First-principles data

With r²SCAN on HSE06 geometries, we obtain for the F_C–Si_C center in 4H-silicon carbide (space group P6₃mc) (4H polytype, charge 0, spin 1/2, on the quasi-cubic site of C and the quasi-cubic site of C, about C1 symmetry, nucleus: Si with 4 C at 1.85 to 1.90 Å, 2.97 Å from the atom with the most spin) (remark: the isotropic part lacks core polarization) an isotropic ²⁹Si hyperfine coupling a of -24.5 MHz and an axial ²⁹Si hyperfine coupling b (A∥ = a + 2b) of -1.11 MHz.
With r²SCAN+rVV10, we obtain for a ferroelectric Pca2_1 ZrO₂(001) film sandwiched between Mo(110) electrodes under short-circuit conditions (8 cation planes thick, bcc Mo strained to fit the film, abrupt single-domain model, polarization counted from cubic fluorite, with 1/2 F added for each outermost cation at its top interface, polarized toward the top interface) (remark: not checked against measurements; includes any change in the interface's reconstruction) an energy change from the stoichiometric interface (relative to F2 at 0 K, uncorrected) of -4.44 eV per F added.
Calculations on the reaction Si-O + CH3OH → Si-OCH3 + H-O of one molecule with one Si-O bond in a-HfSiO₄ (in the activated complex for reaction at Si in 4-fold O coordination, cleaving a typical 1.62 Å bond to O that links 2 Si at an angle of 133°) with r²SCAN+rVV10 (remark: a learned potential made the glass) yield an imaginary wavenumber with the rest of the glass held still of 677 cm-1, a distance from the attacked Si to the leaving O of 2.05 Å, a distance from the attacked Si to the molecule's O of 1.76 Å, a distance from the molecule's O to the transferred H of 1.13 Å and a distance from the leaving O to the transferred H of 1.31 Å.
Calculations on N2H4 adsorbed on Ru(0001) precovered with 1.3 cod per nm² (1.59 nm² cell, cod: 1,5-cyclooctadiene) with rev-vdW-DF2 yield a net Bader charge on the adsorbate of 0.12 e, a work function change on adsorption of -0.52 eV and a highest harmonic wavenumber of the adsorbate of 3341 cm-1.
With ωB97M-V/C-PCM//B3LYP-D4, we obtain for Si(OSiH₃)₂(OH)–OH + H2O (aqueous Si–O cleavage assisted by H₃PO₄, SiO₂ cluster model) (microsolvated by 3 extra waters, 1 mol/L etchant, associative route) (remark: this method missed its lab check) a Gibbs energy of the reactant complex relative to the separated reactants (25 °C) of 10.9 kJ/mol, a Gibbs energy of the first transition state relative to the separated reactants (Si-O forms, 25 °C) of 75.9 kJ/mol, a Gibbs energy of the intermediate relative to the separated reactants (adduct, 25 °C) of 75.3 kJ/mol, a Gibbs energy of the second transition state relative to the separated reactants (Si-O breaks and 2 H transfers, 25 °C) of 81.3 kJ/mol and a Gibbs energy of the product complex relative to the separated reactants (25 °C) of 34.0 kJ/mol.
With r²SCAN+rVV10, we obtain for an isolated slab with 8 metal-atom layers built from bulk P42/nmc Hf₀.₅Zr₀.₅O₂ in the (001) orientation (indexed with a = 3.6 Å, b = 3.6 Å, c = 5.2 Å, alternating Hf/Zr layers, coverage of 2 H₂O per 26 Å² surface cell on each side) (remark: not checked against measurements; it may have no barrier to the lower form; sensitive to the arrangement of H; only metastable) a mean bond length of O bound to 2 cations (at the face with the lower vacuum level) of 2.02 Å, a mean Bader charge of O bound to 2 cations (at the face with the lower vacuum level) of -1.27 e, a mean bond length of O bound to 4 cations (at the face with the lower vacuum level) of 2.22 Å, a mean Bader charge of O bound to 4 cations (at the face with the lower vacuum level) of -1.33 e, a mean bond length of OH bound to 2 cations (at the face with the lower vacuum level) of 2.25 Å and a mean Bader charge of OH bound to 2 cations (at the face with the lower vacuum level) of -0.70 e.
With LAK on r²SCAN geometries, we obtain for an O atom (bonded to 3 Ga; 2.94 Å from the defect) at interstitial H (charge -1; as a hydroxyl; nearest metals Ga at 2.4 Å, Ga at 2.6 Å, Ga at 2.9 Å, Zn at 3.0 Å and Ga at 3.1 Å) in Ga-Zn-O in the amorphous phase (Ga:Zn at. ratio 2:1) (remark: such values missed their lab check; a learned potential made the glass; metals trap two of the electrons) a quadrupole coupling C_Q of ¹⁷O of 5.38 MHz.
With harmonic transition-state theory on optB88-vdW//rev-vdW-DF2, we obtain for the reaction Cu(hfac)(cod)* → Cu(hfac)* + cod* on Al-terminated θ-CuAl2(001) precovered with 13.7 H per nm² (1.83 nm² cell, cod: 1,5-cyclooctadiene, hfac: hexafluoroacetylacetonate) (remark: the same calculation in rev-vdW-DF2 missed its lab check on clean surfaces' barriers; the surface itself rearranges; the layer rearranges into a higher form than its reference, and a lower one may exist; an adsorbed state may be short-lived; it may split as it lands; the barrier may be too high, as the path starts above the reactants' lowest state; may include a further rebuilding of the surface; the path may rise further; only an estimate, as no saddle converged; may be too fast, as any rise to the separated fragments isn't counted; further bonds break past the saddle) a log10 of the forward rate constant in s⁻¹ (200 °C) of 0.7, a log10 of the forward rate constant in s⁻¹ (300 °C) of 2.8 and a log10 of the forward rate constant in s⁻¹ (400 °C) of 4.3.